{"formula": "Rb3Pd2Br7", "sg": "I4/mmm", "xc": "r²SCAN+rVV10 shifted to the HSE06 gap", "calculated absorption onset energy minus bandgap [eV]": 0.45, "photon energy at which the direct absorption coefficient reaches 10 μm⁻¹ [eV]": 1.58, "direct contribution to the absorption coefficient at 589 nm [per μm]": 70, "maximum theoretical PV efficiency for a 0.5-micrometer-thick absorber (direct absorption only) [%]": 19.9}
{"formula": "NiTi4O4(PO4)4", "sg": "P21/c", "xc": "r²SCAN+U shifted to the HSE06 gap", "calculated absorption onset energy minus bandgap [eV]": 0.14, "photon energy at which the direct absorption coefficient reaches 10 μm⁻¹ [eV]": 5.06, "direct contribution to the absorption coefficient at 589 nm [per μm]": 0.00, "maximum theoretical PV efficiency for a 0.5-micrometer-thick absorber (direct absorption only) [%]": 9.5}
{"formula": "BaSrMgSbP", "sg": "No. 36", "xc": "r²SCAN+rVV10 shifted to the HSE06 gap", "calculated absorption onset energy minus bandgap [eV]": 0.21, "photon energy at which the direct absorption coefficient reaches 10 μm⁻¹ [eV]": 2.39, "direct contribution to the absorption coefficient at 589 nm [per μm]": 5.2, "maximum theoretical PV efficiency for a 0.5-micrometer-thick absorber (direct absorption only) [%]": 24.1}
{"formula": "FeV2O6", "sg": "No. 14", "xc": "r²SCAN+U shifted to the HSE06 gap", "calculated absorption onset energy minus bandgap [eV]": 0.05, "photon energy at which the direct absorption coefficient reaches 10 μm⁻¹ [eV]": 2.39, "direct contribution to the absorption coefficient at 589 nm [per μm]": 0.00, "maximum theoretical PV efficiency for a 0.5-micrometer-thick absorber (direct absorption only) [%]": 16.2}
{"formula": "K4Nd3TbSe8", "sg": "No. 166", "xc": "r²SCAN+rVV10 shifted to the HSE06 gap", "remark": "4f levels left out", "calculated absorption onset energy minus bandgap [eV]": 0.61, "photon energy at which the direct absorption coefficient reaches 10 μm⁻¹ [eV]": 3.36, "direct contribution to the absorption coefficient at 589 nm [per μm]": 0.00, "maximum theoretical PV efficiency for a 0.5-micrometer-thick absorber (direct absorption only) [%]": 2.5}
{"formula": "CdSbAt", "sg": "No. 11", "xc": "r²SCAN shifted to the HSE06 gap + SOC", "calculated absorption onset energy minus bandgap [eV]": 0.00, "photon energy at which the direct absorption coefficient reaches 10 μm⁻¹ [eV]": 1.84, "direct contribution to the absorption coefficient at 589 nm [per μm]": 11, "maximum theoretical PV efficiency for a 0.5-micrometer-thick absorber (direct absorption only) [%]": 14.6}
{"formula": "Tl3Sr2UTe6", "sg": "C2/m", "xc": "r²SCAN+rVV10 shifted to the HSE06 gap", "calculated absorption onset energy minus bandgap [eV]": 0.21, "photon energy at which the direct absorption coefficient reaches 10 μm⁻¹ [eV]": 1.07, "direct contribution to the absorption coefficient at 589 nm [per μm]": 13, "maximum theoretical PV efficiency for a 0.5-micrometer-thick absorber (direct absorption only) [%]": 20.9}
{"formula": "BaSnOTe", "sg": "No. 62", "xc": "r²SCAN+rVV10 shifted to the HSE06 gap", "calculated absorption onset energy minus bandgap [eV]": 0.06, "photon energy at which the direct absorption coefficient reaches 10 μm⁻¹ [eV]": 2.07, "maximum theoretical PV efficiency for a 0.5-micrometer-thick absorber (direct absorption only) [%]": 29.4}
{"formula": "BS2F3", "sg": "C2/c", "xc": "r²SCAN+rVV10 shifted to the HSE06 gap", "calculated absorption onset energy minus bandgap [eV]": 0.00, "photon energy at which the direct absorption coefficient reaches 10 μm⁻¹ [eV]": 3.41, "direct contribution to the absorption coefficient at 589 nm [per μm]": 0.00, "maximum theoretical PV efficiency for a 0.5-micrometer-thick absorber (direct absorption only) [%]": 1.9}
{"formula": "Tl3La2BiSe6", "sg": "C2/m", "xc": "r²SCAN+rVV10 shifted to the HSE06 gap", "calculated absorption onset energy minus bandgap [eV]": 0.89, "photon energy at which the direct absorption coefficient reaches 10 μm⁻¹ [eV]": 2.54, "direct contribution to the absorption coefficient at 589 nm [per μm]": 0.00, "maximum theoretical PV efficiency for a 0.5-micrometer-thick absorber (direct absorption only) [%]": 9.7}
{"formula": "Nd3BeCrS7", "sg": "P63", "xc": "r²SCAN shifted to the HSE06 gap", "remark": "4f levels left out", "calculated absorption onset energy minus bandgap [eV]": 0.07, "photon energy at which the direct absorption coefficient reaches 10 μm⁻¹ [eV]": 2.82, "direct contribution to the absorption coefficient at 589 nm [per μm]": 0.00, "maximum theoretical PV efficiency for a 0.5-micrometer-thick absorber (direct absorption only) [%]": 18.4}
{"formula": "Na4Ba2SrAs4", "sg": "No. 71", "xc": "r²SCAN+rVV10 shifted to the HSE06 gap", "calculated absorption onset energy minus bandgap [eV]": 0.24, "photon energy at which the direct absorption coefficient reaches 10 μm⁻¹ [eV]": 2.48, "direct contribution to the absorption coefficient at 589 nm [per μm]": 6.9, "maximum theoretical PV efficiency for a 0.5-micrometer-thick absorber (direct absorption only) [%]": 18.0}
{"formula": "Ag2CdGeTe2Se2", "sg": "C2", "xc": "r²SCAN+rVV10 shifted to the HSE06 gap", "calculated absorption onset energy minus bandgap [eV]": 0.05, "photon energy at which the direct absorption coefficient reaches 10 μm⁻¹ [eV]": 1.74, "direct contribution to the absorption coefficient at 589 nm [per μm]": 17, "maximum theoretical PV efficiency for a 0.5-micrometer-thick absorber (direct absorption only) [%]": 24.7}
{"formula": "SrYAuS3", "sg": "No. 63", "xc": "r²SCAN shifted to the HSE06 gap", "calculated absorption onset energy minus bandgap [eV]": 0.11, "photon energy at which the direct absorption coefficient reaches 10 μm⁻¹ [eV]": 3.53, "direct contribution to the absorption coefficient at 589 nm [per μm]": 0.00, "maximum theoretical PV efficiency for a 0.5-micrometer-thick absorber (direct absorption only) [%]": 8.9}
{"formula": "Na3PdRh3S8", "sg": "No. 166", "xc": "r²SCAN shifted to the HSE06 gap", "calculated absorption onset energy minus bandgap [eV]": 0.04, "photon energy at which the direct absorption coefficient reaches 10 μm⁻¹ [eV]": 1.84, "direct contribution to the absorption coefficient at 589 nm [per μm]": 11, "maximum theoretical PV efficiency for a 0.5-micrometer-thick absorber (direct absorption only) [%]": 30.7}
{"formula": "NaAuO", "sg": "No. 139", "xc": "r²SCAN shifted to the HSE06 gap + SOC", "calculated absorption onset energy minus bandgap [eV]": 0.48, "photon energy at which the direct absorption coefficient reaches 10 μm⁻¹ [eV]": 3.13, "direct contribution to the absorption coefficient at 589 nm [per μm]": 0.00, "maximum theoretical PV efficiency for a 0.5-micrometer-thick absorber (direct absorption only) [%]": 10.6}
{"formula": "K3Cu2Cl9", "sg": "No. 164", "xc": "r²SCAN shifted to the HSE06 gap", "calculated absorption onset energy minus bandgap [eV]": 0.16, "photon energy at which the direct absorption coefficient reaches 10 μm⁻¹ [eV]": 1.63, "direct contribution to the absorption coefficient at 589 nm [per μm]": 60, "maximum theoretical PV efficiency for a 0.5-micrometer-thick absorber (direct absorption only) [%]": 27.9}
{"formula": "Rb2PbGeCl6", "sg": "No. 1", "xc": "r²SCAN+rVV10 shifted to the HSE06 gap", "calculated absorption onset energy minus bandgap [eV]": 0.07, "photon energy at which the direct absorption coefficient reaches 10 μm⁻¹ [eV]": 3.26, "direct contribution to the absorption coefficient at 589 nm [per μm]": 0.00, "maximum theoretical PV efficiency for a 0.5-micrometer-thick absorber (direct absorption only) [%]": 12.9}
{"formula": "Cs2Hg2Te2S", "sg": "No. 12", "xc": "r²SCAN+rVV10 shifted to the HSE06 gap", "calculated absorption onset energy minus bandgap [eV]": 0.38, "photon energy at which the direct absorption coefficient reaches 10 μm⁻¹ [eV]": 1.87, "direct contribution to the absorption coefficient at 589 nm [per μm]": 12, "maximum theoretical PV efficiency for a 0.5-micrometer-thick absorber (direct absorption only) [%]": 21.4}
{"formula": "NaTlPuBr6", "sg": "No. 163", "xc": "r²SCAN+rVV10 shifted to the HSE06 gap", "calculated absorption onset energy minus bandgap [eV]": 0.19, "photon energy at which the direct absorption coefficient reaches 10 μm⁻¹ [eV]": 2.82, "direct contribution to the absorption coefficient at 589 nm [per μm]": 5.0, "maximum theoretical PV efficiency for a 0.5-micrometer-thick absorber (direct absorption only) [%]": 26.0}
{"formula": "Rb3Nb2AsSe11", "sg": "No. 9", "xc": "r²SCAN+rVV10 shifted to the HSE06 gap", "calculated absorption onset energy minus bandgap [eV]": 0.07, "photon energy at which the direct absorption coefficient reaches 10 μm⁻¹ [eV]": 2.07, "direct contribution to the absorption coefficient at 589 nm [per μm]": 11, "maximum theoretical PV efficiency for a 0.5-micrometer-thick absorber (direct absorption only) [%]": 21.3}
{"formula": "Ba2AgCuSe2F2", "sg": "No. 115", "xc": "r²SCAN shifted to the HSE06 gap", "calculated absorption onset energy minus bandgap [eV]": 0.04, "photon energy at which the direct absorption coefficient reaches 10 μm⁻¹ [eV]": 3.51, "direct contribution to the absorption coefficient at 589 nm [per μm]": 0.00, "maximum theoretical PV efficiency for a 0.5-micrometer-thick absorber (direct absorption only) [%]": 12.6}
{"formula": "Zn3Co2Fe12O24", "sg": "No. 44", "xc": "r²SCAN+U shifted to the HSE06 gap", "calculated absorption onset energy minus bandgap [eV]": 0.10, "photon energy at which the direct absorption coefficient reaches 10 μm⁻¹ [eV]": 2.16, "direct contribution to the absorption coefficient at 589 nm [per μm]": 0.00, "maximum theoretical PV efficiency for a 0.5-micrometer-thick absorber (direct absorption only) [%]": 19.4}
{"formula": "K8ZnTl10", "sg": "No. 126", "xc": "r²SCAN shifted to the HSE06 gap", "calculated absorption onset energy minus bandgap [eV]": 0.26, "photon energy at which the direct absorption coefficient reaches 10 μm⁻¹ [eV]": 1.19, "direct contribution to the absorption coefficient at 589 nm [per μm]": 67, "maximum theoretical PV efficiency for a 0.5-micrometer-thick absorber (direct absorption only) [%]": 4.9}